Relaxed structures from a DFT study of interstitial C at the perfect screw dislocation in Ge (Fd-3m)

They can include metastable forms and reference structures, such as a clean host or a free molecule. Learned potentials proposed many of the starting structures, and made any amorphous part.

The defect in the dipole's cell (CGe576), relaxed in r2SCAN:
577
Lattice="21.2816 -19.7002 2.0054 20.7081 19.7002 -2.014 0 0 16.0607" pbc="T T T"
Ge 30.175 10.254 -1.031
Ge 27.84 9.484 -0.784
Ge 13.868 6.903 -0.651
Ge 13.872 9.361 -0.716
Ge 25.521 6.197 -0.555
Ge 16.188 10.207 -0.577
Ge 23.175 10.29 -0.567
Ge 25.487 13.595 -0.618
Ge 18.556 6.14 -0.478
Ge 20.87 6.986 -0.47
Ge 20.857 9.446 -0.519
Ge 16.185 12.668 -0.547
Ge 23.166 12.752 -0.52
Ge 18.5 13.511 -0.474
Ge 23.242 2.895 -0.302
Ge 18.593 3.682 -0.328
Ge 18.474 15.97 -0.345
Ge 20.78 16.825 -0.324
Ge 29.962 2.51 -0.055
Ge 20.716 19.281 -0.074
Ge 16.454 0.381 -0.023
Ge 23.301 0.437 -0.04
Ge 40.806 0.407 -0.014
Ge 14.195 -0.473 0.052
Ge 27.911 -0.41 0.11
Ge 5.839 0.473 0.074
Ge 35.988 3.619 0.312
Ge 25.748 -3.675 0.439
Ge 14.118 -2.936 0.37
Ge 33.634 2.759 0.378
Ge 5.715 2.921 0.364
Ge 28.069 -2.85 0.608
Ge 8.049 3.669 0.626
Ge 11.828 -6.294 0.731
Ge 11.838 -3.874 0.659
Ge 30.203 0.248 0.676
Ge 8.047 6.148 0.733
Ge 31.347 6.904 0.807
Ge 30.458 -6.974 0.89
Ge 31.346 9.384 0.91
Ge 30.461 -9.441 0.963
Ge 10.36 9.417 1.021
Ge 9.474 -6.985 1.068
Ge 10.361 6.95 1.097
Ge 32.774 -6.174 1.246
Ge 28.98 6.218 1.176
Ge 12.698 10.188 1.247
Ge 26.674 10.295 1.272
Ge 26.673 12.763 1.336
Ge 32.769 -3.695 1.357
Ge 7.066 -2.773 1.426
Ge 12.758 2.799 1.408
Ge 15.053 6.107 1.407
Ge 17.363 9.402 1.447
Ge 24.348 9.475 1.423
Ge 15.011 13.484 1.449
Ge 4.75 -3.637 1.55
Ge 28.688 3.811 1.488
Ge 22.039 6.17 1.549
Ge 17.373 6.943 1.501
Ge 24.353 7.015 1.464
Ge 19.678 10.247 1.487
Ge 19.667 12.705 1.527
Ge 21.981 13.55 1.512
Ge 35.1 -2.939 1.586
Ge 15.076 3.645 1.56
Ge 10.758 -0.566 1.669
Ge 19.765 2.857 1.716
Ge 26.488 2.872 1.727
Ge 22.071 3.709 1.697
Ge 21.949 16.008 1.652
Ge 34.972 -0.491 1.868
Ge 17.544 -0.455 2.046
Ge 24.364 -0.425 2.038
Ge 2.29 0.441 1.972
Ge 12.975 0.37 1.966
Ge 19.847 0.402 2
Ge 26.622 0.413 1.991
Ge 37.289 0.376 1.965
Ge 6.977 -0.339 2.104
Ge 20.032 -16.838 2.247
Ge 22.339 -15.984 2.279
Ge 22.226 -3.712 2.321
Ge 17.594 -2.914 2.282
Ge 37.2 2.829 2.279
Ge 22.318 -13.526 2.418
Ge 19.948 -7.008 2.438
Ge 15.285 -3.761 2.379
Ge 24.53 -2.868 2.378
Ge 4.542 3.74 2.376
Ge 15.323 -13.612 2.524
Ge 17.647 -12.772 2.45
Ge 24.633 -12.687 2.503
Ge 17.64 -10.309 2.51
Ge 24.631 -10.227 2.544
Ge 19.959 -9.467 2.475
Ge 15.295 -6.22 2.512
Ge 22.262 -6.168 2.457
Ge 26.952 -6.928 2.637
Ge 10.627 -2.892 2.605
Ge 32.474 3.617 2.579
Ge 12.973 -9.518 2.706
Ge 26.948 -9.386 2.692
Ge 12.981 -7.062 2.723
Ge 29.306 -3.667 2.737
Ge 29.292 -6.138 2.84
Ge 9.206 3.007 2.761
Ge 32.521 6.088 2.76
Ge 9.106 0.597 3.041
Ge 30.172 10.244 2.982
Ge 8.299 -6.129 3.147
Ge 33.982 -7.06 3.247
Ge 30.048 0.53 3.191
Ge 11.552 6.112 3.177
Ge 8.316 -3.654 3.271
Ge 30.138 2.973 3.262
Ge 11.559 3.642 3.32
Ge 27.838 6.999 3.256
Ge 13.866 9.395 3.308
Ge 27.839 9.466 3.251
Ge 31.617 -2.9 3.396
Ge 13.876 6.929 3.373
Ge 16.191 10.213 3.439
Ge 23.169 10.282 3.445
Ge 25.481 13.584 3.382
Ge 18.546 6.131 3.535
Ge 25.506 6.2 3.476
Ge 20.861 6.978 3.544
Ge 20.852 9.438 3.493
Ge 16.181 12.672 3.468
Ge 23.163 12.742 3.49
Ge 18.495 13.519 3.542
Ge 36.278 -3.757 3.588
Ge 3.545 -2.833 3.618
Ge 16.267 2.817 3.628
Ge 38.585 -2.908 3.684
Ge 18.578 3.671 3.685
Ge 25.423 3.749 3.708
Ge 18.469 15.979 3.673
Ge 20.775 16.83 3.695
Ge 23.155 2.883 3.772
Ge 38.532 -0.449 3.913
Ge 3.38 -0.39 3.969
Ge 20.995 -0.431 4.045
Ge 27.901 -0.389 3.985
Ge 16.313 0.37 3.998
Ge 23.274 0.428 4.029
Ge 33.953 0.362 4.007
Ge 40.833 0.404 3.968
Ge 20.694 19.284 3.967
Ge 13.993 -0.491 4.1
Ge 5.639 0.46 4.054
Ge 23.518 -16.806 4.257
Ge 18.823 -16.029 4.273
Ge 18.756 -3.739 4.309
Ge 21.061 -2.886 4.295
Ge 18.824 -13.57 4.435
Ge 21.142 -12.725 4.435
Ge 18.782 -6.197 4.438
Ge 14.112 -2.941 4.384
Ge 31.77 -0.606 4.429
Ge 5.715 2.923 4.378
Ge 36.042 3.641 4.37
Ge 25.807 -13.504 4.514
Ge 21.133 -10.265 4.485
Ge 16.468 -9.498 4.534
Ge 23.453 -9.426 4.536
Ge 16.467 -7.038 4.508
Ge 23.443 -6.966 4.491
Ge 25.728 -3.665 4.454
Ge 33.716 2.796 4.488
Ge 14.148 -12.805 4.585
Ge 25.762 -6.127 4.598
Ge 11.779 -3.693 4.633
Ge 28.045 -2.82 4.593
Ge 28.128 -12.691 4.696
Ge 14.152 -10.346 4.666
Ge 28.128 -10.234 4.716
Ge 11.779 -6.175 4.73
Ge 7.994 3.858 4.681
Ge 8.003 6.278 4.764
Ge 31.347 6.943 4.845
Ge 30.468 -6.995 4.913
Ge 31.35 9.411 4.932
Ge 30.458 -9.455 4.978
Ge 10.366 9.424 5.038
Ge 9.466 -6.983 5.086
Ge 10.358 6.964 5.106
Ge 32.824 -6.311 5.245
Ge 29.029 6.155 5.226
Ge 32.832 -3.893 5.331
Ge 12.696 10.204 5.293
Ge 26.656 10.315 5.278
Ge 26.657 12.773 5.349
Ge 7.075 -2.814 5.407
Ge 29.009 3.677 5.374
Ge 15.054 6.089 5.422
Ge 24.338 9.479 5.441
Ge 12.773 2.76 5.46
Ge 17.373 6.936 5.521
Ge 24.34 7.021 5.486
Ge 17.364 9.399 5.462
Ge 19.682 10.244 5.502
Ge 19.672 12.706 5.537
Ge 15.017 13.481 5.473
Ge 21.988 13.554 5.524
Ge 4.755 -3.657 5.55
Ge 35.109 -2.942 5.601
Ge 15.091 3.622 5.585
Ge 22.026 6.174 5.567
Ge 9.076 0.55 5.683
Ge 19.724 2.856 5.748
Ge 26.682 2.917 5.663
Ge 22.013 3.717 5.746
Ge 21.96 16.015 5.662
Ge 35.192 -0.477 5.912
Ge 17.534 -0.459 6.015
Ge 6.859 -0.386 5.968
Ge 2.287 0.441 6.037
Ge 19.815 0.4 5.995
Ge 37.448 0.376 5.986
Ge 26.786 0.468 5.981
Ge 24.481 -0.398 6.054
Ge 12.863 0.325 6.131
Ge 20.025 -16.841 6.241
Ge 22.337 -15.993 6.28
Ge 22.238 -3.696 6.34
Ge 17.584 -2.914 6.29
Ge 37.27 2.822 6.303
Ge 22.323 -13.534 6.429
Ge 15.28 -3.763 6.399
Ge 24.548 -2.845 6.402
Ge 4.539 3.741 6.383
Ge 17.649 -12.759 6.467
Ge 24.639 -12.694 6.517
Ge 17.643 -10.299 6.527
Ge 19.962 -9.457 6.493
Ge 19.953 -6.999 6.457
Ge 15.296 -6.221 6.52
Ge 22.269 -6.155 6.474
Ge 15.329 -13.6 6.557
Ge 24.629 -10.236 6.558
Ge 26.947 -6.96 6.644
Ge 9.204 2.872 6.627
Ge 32.503 3.63 6.639
Ge 12.973 -9.502 6.694
Ge 26.956 -9.424 6.7
Ge 12.975 -7.041 6.688
Ge 29.27 -3.679 6.72
Ge 29.273 -6.147 6.845
Ge 10.63 -3.021 6.767
Ge 32.522 6.107 6.787
Ge 31.75 -0.646 7.014
Ge 30.17 10.256 6.999
Ge 10.731 -0.612 7.056
Ge 8.279 -6.13 7.166
Ge 11.531 6.106 7.185
Ge 27.827 7.045 7.23
Ge 27.833 9.495 7.238
Ge 33.979 -7.041 7.316
Ge 8.278 -3.659 7.314
Ge 31.628 -3.055 7.266
Ge 11.514 3.633 7.303
Ge 13.874 9.356 7.316
Ge 30.204 2.861 7.353
Ge 13.87 6.899 7.381
Ge 25.483 13.605 7.402
Ge 25.519 6.203 7.479
Ge 20.856 9.447 7.515
Ge 16.19 10.205 7.454
Ge 23.173 10.293 7.466
Ge 16.189 12.665 7.484
Ge 23.165 12.755 7.511
Ge 36.282 -3.763 7.6
Ge 3.563 -2.832 7.62
Ge 18.557 6.14 7.558
Ge 20.87 6.987 7.569
Ge 18.502 13.51 7.556
Ge 38.585 -2.91 7.71
Ge 16.286 2.827 7.67
Ge 18.589 3.683 7.73
Ge 25.526 3.748 7.664
Ge 18.478 15.968 7.686
Ge 20.783 16.826 7.706
Ge 23.223 2.896 7.751
Ge 33.88 0.315 7.878
Ge 38.537 -0.456 7.984
Ge 3.518 -0.385 7.989
Ge 20.974 -0.421 8.039
Ge 16.456 0.38 8.015
Ge 23.269 0.439 8.003
Ge 40.818 0.406 8.013
Ge 20.721 19.281 7.957
Ge 14.197 -0.473 8.086
Ge 27.853 -0.39 8.083
Ge 5.838 0.475 8.102
Ge 23.512 -16.802 8.273
Ge 18.867 -16.019 8.29
Ge 18.754 -3.726 8.321
Ge 21.06 -2.876 8.307
Ge 30.076 0.545 8.335
Ge 18.838 -13.563 8.445
Ge 21.152 -12.719 8.444
Ge 14.118 -2.937 8.402
Ge 5.712 2.923 8.39
Ge 36.087 3.63 8.373
Ge 25.81 -13.502 8.536
Ge 21.141 -10.261 8.497
Ge 23.458 -9.421 8.548
Ge 16.464 -7.03 8.525
Ge 23.449 -6.962 8.505
Ge 18.779 -6.186 8.453
Ge 25.748 -3.667 8.466
Ge 33.778 2.762 8.472
Ge 14.146 -12.777 8.608
Ge 16.47 -9.489 8.551
Ge 25.77 -6.129 8.607
Ge 28.067 -2.822 8.623
Ge 14.143 -10.307 8.68
Ge 11.838 -3.874 8.689
Ge 8.046 3.669 8.654
Ge 28.123 -12.668 8.762
Ge 28.126 -10.215 8.762
Ge 11.827 -6.293 8.761
Ge 8.046 6.148 8.763
Ge 30.464 -6.979 8.922
Ge 31.357 6.979 8.866
Ge 30.463 -9.445 8.994
Ge 31.362 9.441 8.951
Ge 9.472 -6.983 9.094
Ge 10.361 6.948 9.128
Ge 10.361 9.415 9.052
Ge 29.002 6.296 9.21
Ge 32.782 -6.184 9.278
Ge 28.99 3.875 9.266
Ge 12.699 10.183 9.278
Ge 26.667 10.325 9.288
Ge 32.782 -3.709 9.389
Ge 12.753 2.799 9.443
Ge 15.053 6.107 9.44
Ge 26.669 12.784 9.356
Ge 7.065 -2.771 9.453
Ge 17.372 6.945 9.535
Ge 24.362 7.018 9.501
Ge 17.362 9.404 9.48
Ge 24.352 9.48 9.455
Ge 19.678 10.248 9.52
Ge 15.015 13.479 9.48
Ge 21.981 13.552 9.544
Ge 4.747 -3.63 9.574
Ge 35.115 -2.949 9.614
Ge 15.068 3.646 9.598
Ge 22.05 6.173 9.585
Ge 19.668 12.707 9.559
Ge 10.757 -0.565 9.697
Ge 26.726 2.936 9.663
Ge 21.949 16.009 9.684
Ge 19.793 2.864 9.771
Ge 22.111 3.714 9.766
Ge 35.006 -0.504 9.901
Ge 2.293 0.442 10.002
Ge 12.973 0.371 9.997
Ge 19.858 0.409 10.048
Ge 37.318 0.373 9.996
Ge 26.646 0.471 9.996
Ge 17.554 -0.448 10.086
Ge 24.389 -0.39 10.063
Ge 6.974 -0.337 10.132
Ge 20.051 -16.837 10.261
Ge 22.353 -15.981 10.299
Ge 22.241 -3.694 10.349
Ge 17.601 -2.905 10.317
Ge 37.298 2.827 10.313
Ge 22.323 -13.523 10.445
Ge 15.292 -3.749 10.412
Ge 24.546 -2.839 10.403
Ge 4.543 3.742 10.405
Ge 17.661 -12.76 10.479
Ge 24.637 -12.683 10.531
Ge 17.65 -10.299 10.54
Ge 19.968 -9.456 10.504
Ge 19.957 -6.996 10.467
Ge 15.304 -6.206 10.544
Ge 22.271 -6.152 10.486
Ge 15.342 -13.602 10.56
Ge 24.634 -10.223 10.573
Ge 10.627 -2.888 10.634
Ge 32.593 3.652 10.588
Ge 12.988 -9.489 10.74
Ge 26.951 -9.38 10.721
Ge 26.957 -6.921 10.664
Ge 12.991 -7.039 10.755
Ge 29.315 -3.653 10.751
Ge 9.199 3.008 10.791
Ge 32.562 6.125 10.785
Ge 29.295 -6.127 10.862
Ge 30.102 0.623 10.977
Ge 30.181 10.287 11.016
Ge 9.104 0.597 11.07
Ge 30.245 3.043 11.141
Ge 8.299 -6.119 11.173
Ge 11.55 6.112 11.208
Ge 33.986 -7.066 11.278
Ge 8.316 -3.647 11.298
Ge 27.836 7.091 11.258
Ge 13.865 9.396 11.341
Ge 27.84 9.533 11.265
Ge 31.624 -2.88 11.404
Ge 11.55 3.642 11.351
Ge 13.874 6.931 11.405
Ge 25.483 13.584 11.415
Ge 25.545 6.215 11.503
Ge 20.854 9.44 11.525
Ge 16.189 10.215 11.471
Ge 23.172 10.285 11.477
Ge 16.18 12.673 11.502
Ge 23.164 12.744 11.522
Ge 36.286 -3.764 11.619
Ge 3.545 -2.833 11.649
Ge 18.549 6.134 11.567
Ge 20.864 6.981 11.576
Ge 18.495 13.519 11.575
Ge 38.591 -2.912 11.716
Ge 16.269 2.82 11.66
Ge 18.582 3.675 11.72
Ge 25.661 3.761 11.727
Ge 18.469 15.979 11.708
Ge 20.774 16.83 11.729
Ge 23.325 2.911 11.8
Ge 38.544 -0.454 11.949
Ge 27.991 -0.325 11.946
Ge 3.379 -0.389 12.001
Ge 16.315 0.375 12.032
Ge 33.979 0.361 12.017
Ge 40.842 0.404 12.002
Ge 20.693 19.284 12.005
Ge 13.995 -0.485 12.132
Ge 21.042 -0.407 12.085
Ge 5.638 0.46 12.085
Ge 23.338 0.453 12.075
Ge 23.519 -16.805 12.286
Ge 18.89 -16.022 12.302
Ge 18.776 -3.72 12.34
Ge 21.085 -2.865 12.327
Ge 31.749 -0.548 12.342
Ge 14.117 -2.932 12.415
Ge 5.71 2.923 12.411
Ge 36.138 3.662 12.365
Ge 18.844 -13.562 12.462
Ge 25.807 -13.502 12.543
Ge 21.157 -12.715 12.464
Ge 21.144 -10.254 12.514
Ge 16.482 -7.019 12.538
Ge 23.457 -6.949 12.519
Ge 18.797 -6.179 12.468
Ge 25.753 -3.634 12.475
Ge 33.855 2.805 12.451
Ge 14.179 -12.773 12.615
Ge 16.487 -9.478 12.563
Ge 23.463 -9.412 12.565
Ge 25.777 -6.104 12.625
Ge 28.07 -2.77 12.599
Ge 28.128 -12.688 12.725
Ge 14.173 -10.318 12.695
Ge 28.129 -10.231 12.744
Ge 11.783 -3.678 12.664
Ge 7.989 3.859 12.713
Ge 11.786 -6.155 12.761
Ge 8.001 6.279 12.794
Ge 30.466 -6.987 12.938
Ge 31.389 7.011 12.862
Ge 30.458 -9.449 13.005
Ge 31.378 9.462 12.956
Ge 9.47 -6.952 13.118
Ge 10.355 6.967 13.136
Ge 10.363 9.428 13.067
Ge 29.053 6.295 13.195
Ge 32.822 -6.302 13.265
Ge 32.833 -3.883 13.34
Ge 29.296 3.868 13.279
Ge 12.692 10.212 13.322
Ge 26.66 10.32 13.317
Ge 7.075 -2.814 13.438
Ge 26.658 12.775 13.386
Ge 12.767 2.761 13.487
Ge 15.052 6.09 13.451
Ge 17.371 6.938 13.549
Ge 24.352 7.019 13.508
Ge 17.363 9.4 13.493
Ge 24.344 9.479 13.469
Ge 19.682 10.245 13.532
Ge 15.012 13.485 13.505
Ge 4.755 -3.656 13.582
Ge 35.111 -2.944 13.625
Ge 15.084 3.624 13.611
Ge 22.038 6.176 13.592
Ge 19.673 12.706 13.569
Ge 21.989 13.554 13.556
Ge 9.075 0.55 13.713
Ge 26.952 2.977 13.745
Ge 22.071 3.718 13.74
Ge 21.96 16.014 13.695
Ge 19.764 2.862 13.759
Ge 35.193 -0.481 13.934
Ge 17.547 -0.45 14.042
Ge 6.858 -0.386 13.999
Ge 19.832 0.408 14.021
Ge 37.446 0.379 14.011
Ge 26.945 0.511 14.018
Ge 24.592 -0.353 14.091
Ge 2.287 0.439 14.073
Ge 12.858 0.327 14.161
Ge 20.046 -16.842 14.285
Ge 22.351 -15.992 14.319
Ge 17.595 -2.903 14.319
Ge 37.27 2.825 14.339
Ge 15.29 -3.749 14.428
Ge 22.268 -3.671 14.369
Ge 24.587 -2.814 14.431
Ge 32.532 3.628 14.444
Ge 4.538 3.74 14.421
Ge 22.327 -13.532 14.462
Ge 17.676 -12.743 14.494
Ge 24.641 -12.691 14.548
Ge 19.976 -9.442 14.522
Ge 19.969 -6.982 14.487
Ge 15.31 -6.204 14.549
Ge 22.287 -6.135 14.504
C 30.656 3.243 14.482
Ge 15.365 -13.581 14.577
Ge 17.659 -10.283 14.557
Ge 24.632 -10.233 14.588
Ge 12.996 -9.467 14.719
Ge 26.958 -9.42 14.729
Ge 12.989 -7.013 14.716
Ge 26.95 -6.954 14.671
Ge 29.272 -3.663 14.74
Ge 9.203 2.873 14.657
Ge 10.63 -3.018 14.799
Ge 32.565 6.1 14.769
Ge 29.272 -6.135 14.87
Ge 31.745 -0.644 15.014
Ge 10.728 -0.61 15.089
Ge 8.28 -6.123 15.202
Ge 11.53 6.108 15.214
Ge 33.972 -7.03 15.343
Ge 8.278 -3.655 15.349
Ge 31.633 -3.051 15.273
Ge 11.513 3.635 15.332
Ge 27.833 7.033 15.254
Ge 36.273 -3.758 15.633
Ge 38.577 -2.906 15.742
Ge 3.566 -2.837 15.655
Ge 16.288 2.827 15.685
Ge 25.558 3.736 15.665
Ge 33.864 0.316 15.883
Ge 38.522 -0.452 16.016
Ge 3.52 -0.389 16.023
Ge 20.995 -0.419 16.061
Ge 23.512 -16.804 16.316
Ge 18.868 -16.019 16.329
Ge 18.761 -3.722 16.349
Ge 21.069 -2.873 16.334
Ge 18.84 -13.563 16.479
Ge 21.153 -12.72 16.477
Ge 21.141 -10.262 16.529
Ge 23.449 -6.964 16.536
Ge 18.785 -6.181 16.482
Ge 25.809 -13.502 16.569
Ge 14.17 -12.759 16.621
Ge 16.479 -9.481 16.58
Ge 23.458 -9.423 16.579
Ge 16.47 -7.023 16.554
Ge 25.77 -6.136 16.639
Ge 14.154 -10.295 16.703
Ge 28.122 -12.667 16.793
Ge 28.125 -10.214 16.792
